We ran DFT-r2SCAN on ScNi₂Ga in P6₃/mmc and found that its colour CIELAB (L*) is 75, its colour CIELAB (a*) is 5, its colour CIELAB (b*) is 4 and its colour CIELAB (C*) is 7. When ScNi₂B in P6₂22 is calculated with DFT-r2SCAN, the colour CIELAB (L*) is 77, the colour CIELAB (a*) is 2, the colour CIELAB (b*) is -2 and the colour CIELAB (C*) is 2.